Calculated properties

* SiGe:N (F-43m, N_N = 7.3×10²⁰ cm⁻³, 3.12% of Si sites), ordered alloy, neutral dopants in a periodic supercell, undoped r2SCAN lattice parameters, without SOC: LAK on r2SCAN geometries (remark: not checked against measurements) folding-corrected conduction band slope dE/dk relative to the undoped band's, at the energy one electron per dopant would fill up to 0.88, spectral weight of the unfolded conduction band at the level corresponding to one electron per dopant 67 %, site-projected CB weight on N (at the filling level for 1 electron/dopant) 4.6 %, replaced-atom character of the undoped conduction band at the energy corresponding to a filling of one electron per dopant 1.5 %